Simulation summary

formula & space group & case & measured & functional & remark & result \\
\hline
RuBi4Br2 & I4/m & +2% biaxial strain in the (110) plane & - & vdW-DF-cx & doubtful: the cells may differ in a second way, such as a distortion that only some of them made, so their differences needn't come from the stated change & electron effective mass 0.54 m_0 \\
BaBiS$_3$ & Pm$\bar{3}$m, No. 221 & - & - & HSE12 & - & volume per atom 27.8 A^3/atom \\
Mg$_6$Te$_5$Se & C2/m, No. 12 & -2.4% uniaxial strain along [010] & - & SevenNet-l3i5 (machine-learned potential) & - & strain energy E$_s$ 3.223 meV per atom; uniaxial stress (tension positive) -1.688 GPa \\
ZnMn$_2$SnO$_6$ & R3, No. 146 & no spin & - & HSE06 & - & calculated bandgap energy 1.59 eV \\
Sr$_2$Au$_3$AlSi$_4$ & P$\bar{4}$m2, No. 115 & - & - & SevenNet-l3i5 (machine-learned potential) & - & stiffness matrix element C44 24.50 GPa; polycrystalline Poisson's ratio ν (Hill average) 0.383; longitudinal wave velocity of the polycrystalline aggregate 3.947 km s⁻¹; transverse acoustic velocity v$_T$ in polycrystalline form 1.717 km s⁻¹; Debye temperature from elastic constants 211.6 K \\
Mg3Y3Au2Cu & P-62m & +1.2% biaxial strain in the (11-20) plane & - & PBEsol & - & density of electronic states g(E) within roughly 0.2 eV on either side of the Fermi level 0.783 states/eV per atom; strain energy E$_s$ 1.936 meV per atom; average in-plane normal stress (+ tensile, − compressive) 1.185 GPa \\
SrMgO$_4$ & C2, No. 5 & +1.5% biaxial strain in the (100) plane, other dimensions held & - & TASK & - & onset energy of strong light absorption (abs. coeff. 10/μm) 5.031 eV; spectral reflectance at 589 nm 6.130 %; refractive index at 589 nm 1.658; optical constant k at λ = 589 nm 0.000; refractive index at 193 nm 1.652; optical constant k at λ = 193 nm 0.121 \\
LaTiFe$_2$Ge$_2$ & P$\bar{3}$m1, No. 164 & - & - & HSE06 & doubtful: it includes the strain energy of another functional's geometry & formation energy from the elements -0.24 eV per atom \\
GeH$_3$Cl & Cmc2$_1$, No. 36 & at 1 GPa & - & HSE06+D3 & - & electron effective mass 0.53 m_0 \\
Rb$_2$TiBr$_5$ & P4/mmm, No. 123 & - & - & r2SCAN & - & volume per atom 36.5 A^3/atom \\
TaZnTl2 & P4/mmm & - & - & BEEF-vdW & - & volume per atom 21.3 A^3/atom \\
NiO & I4/mmm, No. 139 & spins parallel & NiO (Fm-3m): ordered moment = 2 μB (for Ni, bulk) & PBEsol+U+SOC & - & maximum atom-resolved spin moment 1.808 μ_B; maximum magnitude of the site-projected orbital moment 0.191 μ_B \\
Cs2PbZn2S4 & C2/m & - & - & HSE06 & doubtful: it includes the strain energy of another functional's geometry & formation energy from the elements -0.97 eV per atom \\
CdHg3Te4 & Pmn21 & - & - & r2SCAN & - & volume per atom 35.6 A^3/atom \\
InGa$_4$PAs$_4$ & R3m, No. 160 & at 4 GPa & - & GAM & - & calculated smallest direct gap 0.249 eV \\
C$_4$H$_9$NO$_2$Se & P$\bar{1}$, No. 2 & - & - & r2SCAN+D3(BJ) & - & largest C–ligand distance in the first coordination shell 1.258 angstrom \\
TiVN2 & C2/m & +0.75% uniaxial strain along [001] & - & CHGNet 0.3.0 (machine-learned potential) & - & volume per atom 9.3 A^3/atom \\
K$_2$ZrTaN$_6$ & P4/mmm, No. 123 & P4/mmm order with 67% unlike pairs & - & PBEsol & - & density of electronic states g(E) within roughly 0.4 eV on either side of the Fermi level 1.015 states/eV per atom; relative energy E$_{rel}$ (reference: Fm$\bar{3}$m ordering) 9.084 meV per atom \\
SrTi$_2$ZrO$_6$ & P4/mmm, No. 123 & - & - & PBEsol & - & formation energy from the elements -2.91 eV per atom \\
Ti$_4$RuAu & P4/mmm, No. 123 & - & - & r2SCAN & - & unit-cell edge length a 3.042 angstrom; cell parameter along the c axis 10.45 angstrom; D$_{calc}$ 8.408 g/cm3; avg. NN distance r$_{NN}$ 2.735 angstrom \\
MoV$_3$S$_6$Se$_2$ & C2/m, No. 12 & - & - & PET-MAD-S 1.6 (machine-learned potential) & - & lowest optical phonon frequency at Γ (imaginary shown as negative) 81.22 cm⁻¹ \\
Zn7Cu & Fmmm & -3% biaxial strain in the (010) plane & - & PBEsol & doubtful: the k-mesh, or the interpolation on it, may be too coarse & density of electronic states g(E) within roughly 0.2 eV on either side of the Fermi level 0.288 states/eV per atom \\
HgPb$_3$Se$_2$Te$_2$ & Cmmm, No. 65 & +1.2% biaxial strain in the (010) plane & - & r2SCAN & - & volume per atom 31.5 A^3/atom \\
MgTaCo$_4$Ga$_2$ & P4/mmm, No. 123 & - & - & r2SCAN & - & net spin moment 0.20 μ_B/atom \\